DFT results

We ran LDA on a CuInP₂S₆-type monolayer of AgSbP₂S₆ (antipolar state, polarization alternating row by row of cells, polar form's lattice parameters) (remark: not checked against measurements) and found that its total energy minus that of the polar form is -30.8 meV per 10-atom cell.